Calculated properties

Q: What does r2SCAN meta-GGA give for YPd7 [Fm-3m]?
A: The density is 10.83 g/cm³, the mean distance to the nearest neighbour is 2.827 Å, the lattice constant a is 7.996 Å and the mean distance from the Y site to its 12 nearest neighbours is 2.827 Å.